DFT results

formula & symmetry & system & functional & result \\
\hline
Ge$_3$H$_2$Sn$_3$ & - & 2D form, with Br for the outermost H & GGA-PBEsol & average nearest-neighbor distance 2.491 Å; height difference Δz between the highest and lowest atoms 14.17 Å; minimum distance d$_{min}$ from a substitution site to any atom in the rest of the slab 2.352 Å \\
(110) bcc gold surface & - & 4.6 Å film & GGA-PBEsol & average nearest-neighbor distance 2.804 Å; z$_{max}$ − z$_{min}$ of the slab's atomic positions 2.287 Å; separation of the closest pair of atoms 2.804 Å \\
(110) AuCu$_2$Sn$_3$ surface & #12 & 4.1 Å film & GGA-PBEsol & average nearest-neighbor distance 2.563 Å; z$_{max}$ − z$_{min}$ of the slab's atomic positions 2.748 Å; separation of the closest pair of atoms 2.525 Å \\
C16 Zr2Ni & I4/mcm & (101) surface, 6.1 Å film & GGA-PBE & average nearest-neighbor distance 2.617 Å; z$_{max}$ − z$_{min}$ of the slab's atomic positions 4.559 Å; separation of the closest pair of atoms 2.564 Å \\